DFT results

With r2SCAN+rVV10, we obtain for BaUNpS6 (P-31c, trigonal) an electrons per atom (filled shells, Np 5f) of 3.9, a band centre from the valence band top (filled shells, Np 5f) of -0.56 eV, an electrons per atom (filled shells, S 3p) of 4.5 and a band centre from the valence band top (filled shells, S 3p) of -1.82 eV.

Calculations on Zr3NiRu2Ga3 (P-62m, hexagonal) with r²SCAN yield an electrons per atom (filled shells, Zr 4d) of 3.0, a band centre from the Fermi level (filled shells, Zr 4d) of -2.37 eV, an electrons per atom (filled shells, Ni 3d) of 8.8, a band centre from the Fermi level (filled shells, Ni 3d) of -2.04 eV, an electrons per atom (filled shells, Ru 4d) of 7.4 and a band centre from the Fermi level (filled shells, Ru 4d) of -2.40 eV.

Calculations on LiGeSbTe3 (P3m1) with r2SCAN+rVV10 yield an electrons per atom (filled shells, Te 5s) of 1.8, a band centre from the valence band top (filled shells, Te 5s) of -11.18 eV, an electrons per atom (filled shells, Te 5p) of 4.4 and a band centre from the valence band top (filled shells, Te 5p) of -2.65 eV.

Calculations on Sc2V4Ga3C3 (C2/c, monoclinic) with r²SCAN yield an electrons per atom (filled shells, Ga 4p) of 2.5, a band centre from the Fermi level (filled shells, Ga 4p) of -3.47 eV, an electrons per atom (filled shells, C 2p) of 3.3 and a band centre from the Fermi level (filled shells, C 2p) of -4.03 eV.

Calculations on BiAlRuO6 (P42nm, tetragonal) with r²SCAN yield an electrons per atom (filled shells, Bi 6s) of 1.2, a band centre from the valence band top (filled shells, Bi 6s) of -9.47 eV, an electrons per atom (filled shells, Bi 6p) of 1.1, a band centre from the valence band top (filled shells, Bi 6p) of -5.36 eV, an electrons per atom (filled shells, Al 3p) of 0.6 and a band centre from the valence band top (filled shells, Al 3p) of -5.03 eV.

Calculations on La12Co5S (C2/m) with r2SCAN+rVV10 yield an electrons per atom (filled shells, La 5d) of 2.3, a band centre from the Fermi level (filled shells, La 5d) of -1.55 eV, an electrons per atom (filled shells, La 4f) of 0.2, a band centre from the Fermi level (filled shells, La 4f) of -1.45 eV, an electrons per atom (filled shells, Co 3d) of 7.9 and a band centre from the Fermi level (filled shells, Co 3d) of -1.71 eV.

Calculations on La11Co4Ga9 (Cmmm, orthorhombic) with r²SCAN yield an electrons per atom (filled shells, La 5d) of 2.3, a band centre from the Fermi level (filled shells, La 5d) of -1.95 eV, an electrons per atom (filled shells, La 4f) of 0.2, a band centre from the Fermi level (filled shells, La 4f) of -1.12 eV, an electrons per atom (filled shells, Co 3d) of 7.9 and a band centre from the Fermi level (filled shells, Co 3d) of -1.35 eV.

With r²SCAN, we obtain for SrMgGaGe2 (I-4m2) an electrons per atom (filled shells, Ga 4s) of 1.2, a band centre from the Fermi level (filled shells, Ga 4s) of -6.74 eV, an electrons per atom (filled shells, Ga 4p) of 2.4, a band centre from the Fermi level (filled shells, Ga 4p) of -3.81 eV, an electrons per atom (filled shells, Ge 4s) of 1.6 and a band centre from the Fermi level (filled shells, Ge 4s) of -8.36 eV.

Calculations on CaMg3Si4O12 (C2, monoclinic) with r²SCAN yield an electrons per atom (filled shells, Si 3p) of 0.9, a band centre from the valence band top (filled shells, Si 3p) of -4.23 eV, an electrons per atom (filled shells, O 2p) of 5.3 and a band centre from the valence band top (filled shells, O 2p) of -2.41 eV.

Calculations on Tl2Cd2TeO6 (C2/m, monoclinic) with r²SCAN yield an electrons per atom (filled shells, Tl 6s) of 1.7, a band centre from the valence band top (filled shells, Tl 6s) of -3.66 eV, an electrons per atom (filled shells, Tl 6p) of 0.7, a band centre from the valence band top (filled shells, Tl 6p) of -3.42 eV, an electrons per atom (filled shells, Cd 4d) of 9.9 and a band centre from the valence band top (filled shells, Cd 4d) of -6.90 eV.

With r²SCAN, we obtain for Ca3Zn4Si2 (C2/m, monoclinic) an electrons per atom (filled shells, Zn 3d) of 10, a band centre from the Fermi level (filled shells, Zn 3d) of -7.53 eV, an electrons per atom (filled shells, Si 3p) of 4.3 and a band centre from the Fermi level (filled shells, Si 3p) of -2.27 eV.

With r2SCAN+rVV10, we obtain for C13H8I2O (Ccc2) an electrons per atom (filled shells, C 2p) of 2.8, a band centre from the valence band top (filled shells, C 2p) of -4.57 eV, an electrons per atom (filled shells, H 1s) of 0.7, a band centre from the valence band top (filled shells, H 1s) of -5.66 eV, an electrons per atom (filled shells, O 2p) of 4.6 and a band centre from the valence band top (filled shells, O 2p) of -3.06 eV.

With r²SCAN, we obtain for ScRu3Ga2 (Cmmm, orthorhombic) an electrons per atom (filled shells, Sc 3d) of 1.8, a band centre from the Fermi level (filled shells, Sc 3d) of -2.25 eV, an electrons per atom (filled shells, Ru 4d) of 7.4, a band centre from the Fermi level (filled shells, Ru 4d) of -2.06 eV, an electrons per atom (filled shells, Ga 4s) of 1.0 and a band centre from the Fermi level (filled shells, Ga 4s) of -7.16 eV.

With r2SCAN+rVV10, we obtain for La5RuBi2 (Pnma, orthorhombic) an electrons per atom (filled shells, La 5d) of 2.2, a band centre from the Fermi level (filled shells, La 5d) of -1.84 eV, an electrons per atom (filled shells, La 4f) of 0.2, a band centre from the Fermi level (filled shells, La 4f) of -1.67 eV, an electrons per atom (filled shells, Ru 4d) of 7.3 and a band centre from the Fermi level (filled shells, Ru 4d) of -2.19 eV.

Calculations on ordered K0.5Na1.5AgAs (Pm, monoclinic) with r²SCAN yield an electrons per atom (filled shells, As 4p) of 4.5 and a band centre from the valence band top (filled shells, As 4p) of -1.28 eV.

With r2SCAN+rVV10, we obtain for Ag3Hg2In3Te8 (P-4, tetragonal) an electrons per atom (filled shells, Ag 4d) of 9.9, a band centre from the valence band top (filled shells, Ag 4d) of -3.89 eV, an electrons per atom (filled shells, Hg 5d) of 10, a band centre from the valence band top (filled shells, Hg 5d) of -7.08 eV, an electrons per atom (filled shells, In 5s) of 1.1 and a band centre from the valence band top (filled shells, In 5s) of -6.27 eV.

With r2SCAN+rVV10, we obtain for Rb4KCe3Se8 (R-3m, rhombohedral) an electrons per atom (filled shells, Rb 4p) of 6.0, a band centre from the Fermi level (filled shells, Rb 4p) of -11.03 eV, an electrons per atom (filled shells, K 3p) of 6.0, a band centre from the Fermi level (filled shells, K 3p) of -12.86 eV, an electrons per atom (filled shells, Ce 5d) of 2.0 and an electrons per atom (filled shells, Ce 4f) of 1.0.

With r²SCAN, we obtain for HfRh5Ge (P4/mmm) an electrons per atom (filled shells, Hf 5d) of 2.8, a band centre from the Fermi level (filled shells, Hf 5d) of -2.71 eV, an electrons per atom (filled shells, Rh 4d) of 8.3, a band centre from the Fermi level (filled shells, Rh 4d) of -2.47 eV, an electrons per atom (filled shells, Ge 4s) of 1.3 and a band centre from the Fermi level (filled shells, Ge 4s) of -9.58 eV.

With r2SCAN+rVV10, we obtain for Tl3Pu2SnTe6 (C2/m, monoclinic) an electrons per atom (filled shells, Tl 6s) of 1.9, a band centre from the Fermi level (filled shells, Tl 6s) of -4.72 eV, an electrons per atom (filled shells, Tl 6p) of 1.1, an electrons per atom (filled shells, Pu 6d) of 2.2, an electrons per atom (filled shells, Pu 5f) of 5.3 and a band centre from the Fermi level (filled shells, Pu 5f) of -1.17 eV.

Calculations on YScMo2C3 (Cm, monoclinic) with r²SCAN yield an electrons per atom (filled shells, Y 4d) of 2.0, an electrons per atom (filled shells, Sc 3d) of 1.7, a band centre from the Fermi level (filled shells, Sc 3d) of -2.48 eV, an electrons per atom (filled shells, Mo 4d) of 5.0, a band centre from the Fermi level (filled shells, Mo 4d) of -3.38 eV and an electrons per atom (filled shells, C 2p) of 3.2.

With r²SCAN, we obtain for Cu2PdTe4 (Imma) an electrons per atom (filled shells, Cu 3d) of 9.7, a band centre from the Fermi level (filled shells, Cu 3d) of -3.10 eV, an electrons per atom (filled shells, Pd 4d) of 9.1, a band centre from the Fermi level (filled shells, Pd 4d) of -3.88 eV, an electrons per atom (filled shells, Te 5s) of 1.9 and a band centre from the Fermi level (filled shells, Te 5s) of -11.62 eV.

Calculations on SrCu2F8 (C2/m, monoclinic) with r2SCAN+rVV10 yield an electrons per atom (filled shells, Cu 3d) of 8.8, a band centre from the valence band top (filled shells, Cu 3d) of -2.57 eV, an electrons per atom (filled shells, F 2p) of 5.6 and a band centre from the valence band top (filled shells, F 2p) of -2.59 eV.

Calculations on Cs6Au3ICl2 (C2/m, monoclinic) with r2SCAN+rVV10 yield an electrons per atom (filled shells, Cl 3p) of 5.8 and a band centre from the valence band top (filled shells, Cl 3p) of -1.76 eV.

With r²SCAN, we obtain for Ti5Co4Ga (P4/mmm) an electrons per atom (filled shells, Ti 3d) of 3.0, a band centre from the Fermi level (filled shells, Ti 3d) of -2.18 eV, an electrons per atom (filled shells, Co 3d) of 7.8, a band centre from the Fermi level (filled shells, Co 3d) of -2.66 eV, an electrons per atom (filled shells, Ga 4s) of 1.2 and a band centre from the Fermi level (filled shells, Ga 4s) of -7.13 eV.

With r²SCAN, we obtain for SrLaAu2 (P4/mmm) an electrons per atom (filled shells, La 5d) of 2.4, a band centre from the Fermi level (filled shells, La 5d) of -2.51 eV, an electrons per atom (filled shells, La 4f) of 0.2, a band centre from the Fermi level (filled shells, La 4f) of -2.42 eV, an electrons per atom (filled shells, Au 5d) of 9.7 and a band centre from the Fermi level (filled shells, Au 5d) of -4.78 eV.

Calculations on Tl2SrNpSe4 (P2/m, monoclinic) with r2SCAN+rVV10 yield an electrons per atom (filled shells, Tl 6s) of 1.9, a band centre from the valence band top (filled shells, Tl 6s) of -4.64 eV, an electrons per atom (filled shells, Tl 6p) of 0.9, an electrons per atom (filled shells, Np 6d) of 2.3, an electrons per atom (filled shells, Np 5f) of 3.9 and a band centre from the valence band top (filled shells, Np 5f) of -1.29 eV.

With r²SCAN, we obtain for MnRh6Ga (P4/mmm, tetragonal) an electrons per atom (filled shells, Mn 3d) of 5.5, a band centre from the Fermi level (filled shells, Mn 3d) of -2.80 eV, an electrons per atom (filled shells, Rh 4d) of 8.3, a band centre from the Fermi level (filled shells, Rh 4d) of -2.75 eV, an electrons per atom (filled shells, Ga 4s) of 1.1 and a band centre from the Fermi level (filled shells, Ga 4s) of -7.62 eV.

With r2SCAN+rVV10, we obtain for RbK2MgBr5 (Immm) an electrons per atom (filled shells, Rb 4p) of 6.0, a band centre from the valence band top (filled shells, Rb 4p) of -9.48 eV, an electrons per atom (filled shells, K 3p) of 6.0, a band centre from the valence band top (filled shells, K 3p) of -12.05 eV, an electrons per atom (filled shells, Br 4p) of 5.8 and a band centre from the valence band top (filled shells, Br 4p) of -1.20 eV.

Calculations on RhPd2In4 (I4/mmm) with r²SCAN yield an electrons per atom (filled shells, Rh 4d) of 8.5, a band centre from the Fermi level (filled shells, Rh 4d) of -2.45 eV, an electrons per atom (filled shells, Pd 4d) of 9.4, a band centre from the Fermi level (filled shells, Pd 4d) of -3.57 eV, an electrons per atom (filled shells, In 5s) of 1.0 and a band centre from the Fermi level (filled shells, In 5s) of -6.57 eV.

With r²SCAN, we obtain for CePdF6 (P-31c, trigonal) an electrons per atom (filled shells, F 2p) of 5.5 and a band centre from the valence band top (filled shells, F 2p) of -3.46 eV.

With r²SCAN, we obtain for In3AsS2 (Immm, orthorhombic) an electrons per atom (filled shells, In 5s) of 1.3, a band centre from the Fermi level (filled shells, In 5s) of -5.09 eV, an electrons per atom (filled shells, In 5p) of 1.4, an electrons per atom (filled shells, As 4s) of 1.6, a band centre from the Fermi level (filled shells, As 4s) of -11.08 eV and an electrons per atom (filled shells, As 4p) of 3.7.

Calculations on Sc3RhPtGa3Ge (P-6, hexagonal) with r²SCAN yield an electrons per atom (filled shells, Ge 4p) of 3.2 and a band centre from the Fermi level (filled shells, Ge 4p) of -2.86 eV.